crystal, symmetry, method, result
Sr2InGa, P4/mmm, r²SCAN, free-carrier plasma frequency 1.49 eV; Fermi velocity vF (rms) 3.72 ×10⁵ m/s; ρλ 91.6 ×10⁻¹⁶ Ω m²; plasma frequency along the direction where it is lowest 1.46 eV; largest intraband plasma frequency 1.50 eV; ρ × λ (best axis) 88.5 ×10⁻¹⁶ Ω m²
ScMnB4, #191, r²SCAN, calculated band gap Eg 0.00 eV
Fe4GeO8, C2/m, r2SCAN+U, 46 component of the elastic stiffness tensor in Voigt notation 2.2 GPa
Sr2Rh4PtB4, #69, r²SCAN, unscreened Drude plasma energy 2.28 eV; lowest unscreened intraband plasma energy over electric-field directions 1.82 eV; lowest plasmon energy 13.81 eV; negative of the ratio of the real to the imaginary part of the permittivity at 633 nm 0.16; fraction of incident sunlight absorbed by an opaque specimen 48 %; daylight transmission at 10 nm thickness 31 %